DFT results

Q: What does r2SCAN+rVV10 give for the (110) facet of (B₃P₄H₁₆)(BF₄) in P1?
A: The γ_surf is 0.13 J m⁻².